Calculated properties

Formula & Symmetry & Case & Method & Remark & Result \\
\hline
ScFe6Ge6 & P6/mmm & (10-11) surface, 3.8 Å film & DFT (PBEsol) & not the ground state & DOS near E$_{F}$ (about ±0.2 eV) 0.756 states/eV per atom; spin polarization near E$_{F}$ -23.78 %; maximum site-projected spin moment 2.022 μ_B \\
Zr$_{4}$SnSe$_{10}$ (zirconium tin selenide) & - & atomically thin sheet & r2SCAN meta-GGA & - & IP 6.11 eV \\
MnFePt$_{2}$Ni$_{12}$ intermetallic & P4/mmm & - & r2SCAN meta-GGA & - & DOS near E$_{F}$ (about ±0.4 eV) 0.951 states/eV per atom; maximum site-projected spin moment 3.660 μ_B \\
MoPd$_{3}$Rh$_{5}$ intermetallic & Imm2 & - & HSE06 hybrid DFT & - & theoretical E$_{gap}$ 0.00 eV \\
Hf$_{3}$ZrC$_{4}$ (hafnium zirconium carbide) & P4/mmm & (110) surface plane, 9.2 Å film & r2SCAN meta-GGA & - & DOS near E$_{F}$ (about ±0.2 eV) 0.136 states/eV per atom \\
NbNiSi$_{2}$ (niobium nickel silicide) & P4/nmm & (100) surface plane, 7.1 Å film & TM & - & magnetic moment per atom 0.00 μB/atom \\
RaF$_{2}$ (radium fluoride) & Fm$\bar{3}$m & (110) surface plane, 9.0 Å film & PET-MAD-S 1.6+D3(BJ) (machine-learned potential) & - & surface energy 0.55 J m⁻² \\
SnSeTe & C2/m & - & DFT (PBEsol) & - & average volume per atom 27.4 Å³/atom \\
MgAg$_{2}$Cu intermetallic & Fm$\bar{3}$m & (110) surface plane, 4.4 Å film & rev-vdW-DF2 & doubtful: it includes the strain energy of another functional's geometry & surface energy 1.02 J m⁻² \\
In$_{2}$Al$_{4}$P$_{3}$Sb$_{3}$ & P3m1 & Cd dopant on an In site (Cd$_{\mathrm{In}}$) (next to 3 P and 1 Sb), 1 in 8 & DFT (PBEsol) & - & unit cell dimension a 4.175 Å; lattice parameter c 20.74 Å; average of the 4 shortest interatomic distances from the doping site 2.586 Å; ΔV$_{atom}$/V$_{atom}$ -0.536 % \\
CrCo5 & P1 & - & OFR2 & doubtful & DOS near E$_{F}$ (about ±0.4 eV) 1.110 states/eV per atom; spin polarization near E$_{F}$ -18.99 %; maximum site-projected spin moment 1.340 μ_B \\
Zr$_{2}$AgAl$_{2}$ intermetallic & P4/mbm & (100) surface plane, 16.6 Å film & DFT (PBEsol) & - & WF 3.80 eV \\